At the LAK on r²SCAN geometries level, an O atom (bonded to 1 In, 1 Ga and 1 Zn at 1.84 to 2.07 Å) in amorphous InGaZnO4 of low density (5.53 g/cm³) (defect-free, quenched sample 2) (remark: such values missed their lab check; a learned potential made the glass) shows a ¹⁷O QCC (C_Q) of 3.86 MHz.